| Compound | Space group | Case | Method | Remark | Surface energy σ [J m⁻²] |
|---|---|---|---|---|---|
| (11-20)-oriented rhombohedral Fe17Y2 surface | - | - | r2SCAN | - | 2.08 |
| Mg4HgSe5 | R3m | (11-26) surface | r2SCAN | may be polar | 0.62 |